DFT results

AgNiCrF6 (F-43m)
functional: PBE
volume per atom: 13.6 A^3/atom

LiCr2F6 (P1)
functional: r2SCAN
calculated direct band gap: 0.34 eV

LiZr2RuS6 (R-3)
functional: r2SCAN+rVV10
theoretical density: 4.06 g/cc
formation energy ΔEcp relative to the most competing phases: 118 meV per atom
atomization energy per atom: 5.25 eV/atom
D(EF): 0.36 per eV per atom

KB5C (P4/nmm)
functional: PBE
formation enthalpy: -0.14 eV/atom